Computed values

When the reaction HI* + Cl* → HCl* + I* on Co(0001) is calculated with rev-vdW-DF2, the iodine-hydrogen distance in the activated complex (bond being broken) is 1.78 Å, the r(H···Cl) of the newly forming bond in the transition structure is 1.88 Å, the abs(ν$_{imag}$) at the TS, rigid slab is 58 cm-1, the Bader charge on the adsorbate in the transition state (net) is -0.41 e and the ΔE$_{ZPE}$‡ for the forward reaction is -0.03 eV. We ran B2GP-PLYP-D3(BJ)//ωB97X-D3(BJ) on the gas-phase dissociative electron attachment e⁻ + PhCOOH → Ph⁻ + HOCO (parent molecule: benzoic acid) (remark: not checked against measurements) and found that its thermodynamic threshold energy at 0 K is 3.56 eV.